formula, system, functional, remark, result
free-standing (110) slab of polar orthorhombic (Pca21) ZrO2 with 8 cation layers, "polar axis along c, under +1.5% biaxial strain, clean surfaces", HSE06 on r2SCAN+rVV10 geometries, this method missed its lab check; the k-mesh can miss a band edge, average bulk-referenced IP of the two surfaces 6.77 eV
a free-standing (100) film of 8 cation layers cut from tetragonal (P42/nmc) HfO2, "indexed on a 3.6 × 3.6 × 5.2 Å cell, with 5 H2O taken up on each face per 37 Å² cell", r2SCAN+rVV10, not checked against measurements; it may have no barrier to the lower form; some molecules are loosely bound and turn easily; sensitive to the arrangement of H; only metastable; the k-mesh can miss a band edge, ionization energy averaged over both surfaces 6.09 eV; electron affinity referenced to the mean vacuum level of the two surfaces 1.16 eV; calculated bandgap energy (counting any surface states) 4.9 eV